{"compound": "clean Al(111)", "system": "surface Al atom (bonded to 8 Al, and to Co of the adsorbate; 0.2 Å above the adsorbate-free surface's top heavy atom) beside the adsorbed product of the step CoCp2 → Co(C5H5)* + C5H5*, coverage 0.91 per nm²", "method": "PBEsol ΔSCF on r2SCAN+rVV10 geometries", "remark": "its lab check passed, but had no case like this; the product may have lower forms", "binding energy of the Al 2p3/2 photoemission line (zero at the Fermi level, calibrated using one measured line) [eV]": 72.89, "Al 2p3/2 binding energy shift relative to the substrate peak [eV]": 0.25}